DFT results

* SrCa3Br8 (space group R-3m): r²SCAN+rVV10 formation enthalpy -2.31 eV/atom
* RaSrPdF6 (space group Aea2): DFT-r2SCAN convex hull distance ΔE_hull 26 meV/atom, cohesive energy Ec 4.64 eV/atom, crystal density 5.63 g/cc, heat of formation with spin-orbit effects included -3.234 eV/atom
* Gd8Rh5C12 (space group #12): DFT-r2SCAN 2p-projected electron count per C site in the occupied bands 3.1, EF-referenced center of mass of the occupied C 2p partial DOS -5.12 eV
* Y3Ag2Al4 (space group #12): DFT-r2SCAN CIELAB lightness 75, colour parameter a* 4, CIELAB yellow-blue coordinate b* 5, C* (CIELAB color) 6